monoclinic Br3 Cl1 F2 Sn1 Tl2 [Cm]; r2SCAN+rVV10; effective mass of electrons: 0.66 m_e